Simulation summary

MoCrAl in I4mm, (110) surface, 8.7 Å film
functional: PBEsol
remark: doubtful
work function: 4.88 eV

orthorhombic TiFe3Co2 intermetallic in Cmmm, (100) surface, film thickness 6.0 Å
functional: AM05
remark: doubtful
work function: 4.32 eV

orthorhombic CoCu intermetallic in Pmmn, (001) surface, film thickness 5.0 Å
functional: PBE
work function: 3.84 eV

monoclinic Ta5VC6 (tantalum vanadium carbide) in C2/m, (100) surface, film thickness 19.8 Å
functional: r²SCAN
work function: 3.52 eV

B20 PtAl in P213, (001) surface, 4.9 Å film
functional: LDA
work function: 4.99 eV

trigonal CoNi2 intermetallic in P-3m1, (0001) surface, film thickness 6.0 Å
functional: PBEsol
work function: 4.98 eV

tetragonal PtNiAl2 intermetallic in I4/mmm, (100) surface, film thickness 6.2 Å
functional: r²SCAN
work function: 4.89 eV

VB2 (vanadium boride), slab cut parallel to the (11-20) plane, around 8 Å in thickness
functional: LDA
work function: 5.49 eV

orthorhombic Au2Ag intermetallic in Immm, (010) surface, film thickness 10.2 Å
functional: PBEsol
work function: 4.82 eV

WMo3N2 in Imm2, (100) surface, 6.3 Å film
functional: PBEsol
work function: 4.06 eV

hexagonal LuAl3 intermetallic in P6_3/mmc, (0001) surface, film thickness 6.9 Å
functional: BLYP
work function: 3.12 eV

trigonal Ce2O3 (cerium oxide) in P-3m1, (0001) surface, film thickness 17.8 Å
functional: PBEsol
work function: 2.61 eV
expt.: Ce2O3 (phase not stated): work function = 3.21 eV (1700 K, effective work function, thermionic emission)

Sc4COCl4, 2D form
functional: PBEsol
work function: 4.40 eV

NiAl3 in Pnma, (010) surface, 3.7 Å film
functional: optB88-vdW
work function: 3.97 eV

CuAlTe2 in R-3m, (11-20) surface, 5.9 Å film
functional: PBEsol
work function: 4.51 eV

tetragonal WTiO4 (tungsten titanium oxide) in I-4m2, (100) surface, film thickness 3.9 Å
functional: LDA
work function: 4.29 eV